Y4SiTe2Se (P2/m) by r2SCAN+rVV10 -> ε′(633 nm) 4.9, ε″(633 nm) 7.9
Sc₂TaC₃ (#12) by r2SCAN -> ε′(633 nm) -1.4, ε″(633 nm) 12
Nb10Si7 (P-31m) by r2SCAN -> ε′(633 nm) -0.76, ε″(633 nm) 23
RhPd2Sb4 (C2/m) by r2SCAN -> ε′(633 nm) -5.2, ε″(633 nm) 21
La₃Ni₂Ge₄ (#12) by r2SCAN -> ε′(633 nm) 5.9, ε″(633 nm) 12
VOSe (#156) by r2SCAN+rVV10 -> ε′(633 nm) 6.4, ε″(633 nm) 6.8
LaAg₆Ga₂ (#123) by r2SCAN -> ε′(633 nm) -12, ε″(633 nm) 14
La5IrS4 (I4/mmm) by r2SCAN+rVV10 -> ε′(633 nm) 0.25, ε″(633 nm) 4.8
Sr2PdZn2 (C2/m) by r2SCAN -> ε′(633 nm) -7.4, ε″(633 nm) 11
Ca2SbO2Se2 (C2/m) by r2SCAN -> ε′(633 nm) 9.2, ε″(633 nm) 2.0
CoIr₃ (#187) by r2SCAN -> ε′(633 nm) -14, ε″(633 nm) 38
CuTa2S4 (P3m1) by r2SCAN+rVV10 -> ε′(633 nm) 14, ε″(633 nm) 3.2
Ba₂Mg₄ZnGa₃ (#115) by r2SCAN -> ε′(633 nm) -2.5, ε″(633 nm) 10
YNi₄Pt (#216) by r2SCAN -> ε′(633 nm) -6.9, ε″(633 nm) 22
BaPtSn₄ (#63) by r2SCAN -> ε′(633 nm) -11, ε″(633 nm) 22
Sr₃Ag₃In₈ (#71) by r2SCAN -> ε′(633 nm) -4.9, ε″(633 nm) 27
Mg₆AlBi (#38) by r2SCAN -> ε′(633 nm) -31, ε″(633 nm) 24
Nb₂Co₃Zn (#194) by r2SCAN -> ε′(633 nm) 0.89, ε″(633 nm) 32
La₄GeSeS₂ (#10) by r2SCAN+rVV10 -> ε′(633 nm) 2.5, ε″(633 nm) 6.7
La8P3Te4Se (R-3m) by r2SCAN+rVV10 -> ε′(633 nm) 4.3, ε″(633 nm) 1.7
Y₆CP₂Se₃ (#12) by r2SCAN -> ε′(633 nm) 6.3, ε″(633 nm) 2.6
Pd₃RhTe₂ (#72) by r2SCAN -> ε′(633 nm) -5.7, ε″(633 nm) 17
Sr₂Cu₃Si₅ (#72) by r2SCAN -> ε′(633 nm) 5.3, ε″(633 nm) 19
La4Ni3Pd (Pmm2) by r2SCAN -> ε′(633 nm) -2.0, ε″(633 nm) 21
Sc₄MoRu₅ (#123) by r2SCAN -> ε′(633 nm) 0.91, ε″(633 nm) 22
Hf2Zr2O (P4/mmm) by r2SCAN -> ε′(633 nm) 2.9, ε″(633 nm) 29
LuFe₆Ge₆ (#191) by r2SCAN -> ε′(633 nm) 5.8, ε″(633 nm) 23
Ca₃YRh₈ (#160) by r2SCAN -> ε′(633 nm) -19, ε″(633 nm) 21
Sc₄Ir₇Ga₆ (#229) by r2SCAN -> ε′(633 nm) 11, ε″(633 nm) 12
CsRu₂O₈ (#166) by r2SCAN -> ε′(633 nm) 5.1, ε″(633 nm) 0.01
simple hexagonal Sn by r2SCAN -> ε′(633 nm) -34, ε″(633 nm) 38
BaYAu₂Sb₂ (#164) by r2SCAN+rVV10 -> ε′(633 nm) 7.0, ε″(633 nm) 25